Simulation summary

Compound & Space group & System & Method & Result \\
\hline
Al$_{3}$Ga$_{2}$P$_{4}$As & Imm2 & (010)-plane biaxial strain: +2.4% & DFT-r2SCAN & static relative permittivity 10.8 \\
TaW & Fd-3m & in the unit cell of WMo & MS-B86bl & electronic density of states near the Fermi level (within about 0.2 eV) 0.625 states/eV per atom \\
Cd4S3Se & I4/mmm & +2% uniaxial strain along [100], other dimensions held & DFT (LDA) & calculated energy band gap 0.00 eV \\
ZnRhV & P4/nmm & (001)-plane biaxial strain: -1% & DFT-PBEsol & volume 13.1 Å3/atom \\